Simulation summary

- RbSe3Br (R3m): LAK E_f -0.5 eV per atom
- YRu2Cu2C (P4/mmm): HSE06 E_f -0.1 eV per atom
- ZrPd2 (Fddd): r2SCAN E_f -0.8 eV per atom
- GdCuO2 (P63/mmc): MACE-MPA-0 (machine-learned potential) E_f -2.5 eV per atom
- YInW2O8 (P-3m1): PBEsol E_f -2.3 eV per atom
- ordered SnS₀.₂₅Se₀.₅Te₀.₂₅ (C2/m, monoclinic): r2SCAN+SOC (remark: doubtful: it includes the strain energy of another functional's geometry) E_f -0.3 eV per atom
- Ba3SrPb2S8 (C2): WC (remark: doubtful: it includes the strain energy of another functional's geometry) E_f -1.3 eV per atom
- Zr₃S₂Se₄ (P3̄m1, trigonal): r2SCAN+rVV10 E_f -1.7 eV per atom
- ordered In₀.₆Al₀.₄P₀.₆Sb₀.₄ (R3m, rhombohedral): PET-OMat-S+D3(BJ) (machine-learned potential) E_f -0.1 eV per atom
- YNi₃Ag₂ (P6/mmm, hexagonal): r2SCAN E_f 0.0 eV per atom
- ordered Hf₀.₅Ti₀.₅GeO₄ (Cmmm, orthorhombic): PBEsol E_f -2.6 eV per atom
- HfAuZnIn (F4̄3m, cubic): LDA E_f -0.3 eV per atom